First-principles data

Calculations on the (110) surface of AgMg2Sc (Fm-3m) with r²SCAN yield a work function of 3.8 eV.
Calculations on α-gallium nitride (start: r²SCAN) with GW (G0W0 from r2SCAN) yield a calculated band gap of 3.5 eV. Experiment gives it a band gap of 3.4 eV (bulk).
With r²SCAN, we obtain for Sc2V3O8 (C2/m) a bulk modulus of 189 GPa.
With r²SCAN, we obtain for the (102) surface of CdGaRh2 (P4/mmm) a surface energy of 1.6 J/m2.